First-principles data

Task: estimate the r²SCAN result for a defect pair of a F-on-O substitution and a La-on-Al substitution (FO–LaAl) in α-Al₂O₃ (charge +1, atom: Al with 5 O at 1.80 to 1.95 Å and 1 F at 2.00 Å, 2.0 Å from the defect).
Answer: Al Bader charge q (ground state) 2.51 e and change in Al Bader charge relative to the perfect crystal 0.00 e